First-principles data

crystal & case & method & remark & result \\
\hline
AlN(0001) slab with three F adatoms per four first-layer Al atoms & surface Al atom (bonded to 3 N and F; 1.8 Å below the adsorbate-free surface's top heavy atom; one of 2 alike) beside intact adsorbed PH3, coverage 1.00 per nm² & r2SCAN on r2SCAN+rVV10 geometries & the slab has an unscreened polarization field; a bond of the surface opens & Al Bader charge (ground state) 2.42 e; Bader charge of Al with the core hole (hole charge included) 2.67 e; range of initial-state Al 2p3/2 core-level shifts among like atoms (max − min) 0.12 eV \\
hydroxylated α-Al2O3(0001) (5.1 terminal OH/nm², 5.1 bridging OH/nm²) & surface Al atom (bonded to 4 O, and to Br of the adsorbate; 1.6 Å below the adsorbate-free surface's top heavy atom) beside reacted HBr (split into Br (on Al) and H (on O)), coverage 0.73 per nm² & r2SCAN on r2SCAN+rVV10 geometries & other products may be lower & Al Bader charge (ground state) 2.48 e; Bader charge of Al with the core hole (hole charge included) 2.80 e \\
pristine aluminum (111) substrate & surface Al atom (bonded to 9 Al, and to O of the adsorbate; 0.1 Å above the adsorbate-free surface's top heavy atom) beside reacted RuO4 (split into O3Ru (on Al) and O (on Al)), coverage 0.91 per nm² & r2SCAN on r2SCAN+rVV10 geometries & other products may be lower & Al Bader charge (ground state) 0.68 e; Bader charge of Al with the core hole (hole charge included) -0.47 e \\